Calculated properties

With RPA@PBEsol//r²SCAN+rVV10, we obtain for H₂S on an initially clean (111) surface of Cu₂O (associative (non-dissociative) adsorption at 0.81 nm⁻²) (remark: distant slab atoms move, so it may depend on the cell's size; the surface is metastable, as it has a lower form) an E_slab+ads − E_slab − E_ads,free of -1.09 eV.

Calculations on SiF3I adsorbed on Si-terminated IrSi(011) (axes b < a < c) with r²SCAN+rVV10//rev-vdW-DF2 (remark: the same calculation in rev-vdW-DF2 missed its lab check) yield a chemisorption or physisorption energy (negative if bound) of -0.51 eV and a formation energy referenced to gas-phase HF, SiH₄, HI and H₂ of -5.24 eV.

With r²SCAN+rVV10//rev-vdW-DF2, we obtain for MoOBr2 adsorbed on Si-terminated hexagonal MoSi2(10-11) (remark: the same calculation in rev-vdW-DF2 missed its lab check) a chemisorption or physisorption energy (negative if bound) of -4.48 eV and an E_form using solid Mo and HBr, H₂O and H₂ gases as references of -3.69 eV.

With r²SCAN+rVV10//rev-vdW-DF2, we obtain for Al(C2H5)3 adsorbed on Al-terminated RuAl(100) (remark: the same calculation in rev-vdW-DF2 missed its lab check) a chemisorption or physisorption energy (negative if bound) of -1.89 eV and a formation energy, ΔE_form, using solid Al, CH₄ gas and H₂ gas as references of 2.99 eV.

Calculations on WCl₆ precursor or reactant on a fluorinated monoclinic HfO₂(-111) surface with 18.3 fluorine atoms per nm² (associative (non-dissociative) adsorption at 0.76 nm⁻²) with HSE06-D3//r²SCAN+rVV10 (remark: not checked against measurements; the surface is metastable, as it has a lower form) yield an E_slab+ads − E_slab − E_ads,free of -0.72 eV.

With rev-vdW-DF2, we obtain for SiMe3Cl adsorbed on W(110), with half a layer of O in threefold hollows (2×1) (associative (non-dissociative) adsorption at 0.88 nm⁻²) (remark: not checked against measurements; at best metastable, as a reacted form is lower in r2SCAN+rVV10) an E_slab+ads − E_slab − E_ads,free of -0.55 eV.

With optB88-vdW//rev-vdW-DF2, we obtain for Rh(acac)(CO)2 adsorbed on Rh(111) precovered with 5.1 O per nm² (1.57 nm² cell, acac: acetylacetonate) (remark: the same calculation in rev-vdW-DF2 missed its lab check on clean surfaces) a chemisorption or physisorption energy (negative if bound) of -2.63 eV and a change in adsorption energy relative to the clean surface (positive = weaker binding) of 0.64 eV.

Calculations on SiF₂ on bare TiO₂ anatase (101) (associative (non-dissociative) adsorption at 0.86 nm⁻²) with RPBE-D3//r²SCAN+rVV10 (remark: not checked against measurements; the gap nearly closes, so it's sensitive to the cell and method) yield an E_slab+ads − E_slab − E_ads,free of -2.75 eV.

With rev-vdW-DF2, we obtain for H2O adsorbed on Ru(0001) precovered with 3.9 O per nm² (1.02 nm² cell) (remark: this method missed its lab check on clean surfaces) a chemisorption or physisorption energy (negative if bound) of -0.85 eV and a change in adsorption energy relative to the clean surface (positive = weaker binding) of -0.24 eV.

Calculations on surface-bound HF on silicon-terminated Mo₅Si₃(110) with optB88-vdW//rev-vdW-DF2 (remark: the same calculation in rev-vdW-DF2 missed its lab check) yield a chemisorption or physisorption energy (negative if bound) of -0.23 eV.

Calculations on RuCp2 adsorbed on α-cristobalite SiO2(101) with 4.9 single silanols per nm² (associative (non-dissociative) adsorption at 0.61 nm⁻²) with RPA@PBEsol//r²SCAN+rVV10 (remark: not checked against measurements) yield an E_slab+ads − E_slab − E_ads,free of -0.64 eV.

With RPBE//rev-vdW-DF2, we obtain for CH₃C(CH₂)CH₃ adsorbed on the Mo (110) facet (remark: the same calculation in rev-vdW-DF2 missed its lab check) a chemisorption or physisorption energy (negative if bound) of -0.38 eV and a formation energy referenced to gas-phase CH₄ and H₂ of 3.30 eV.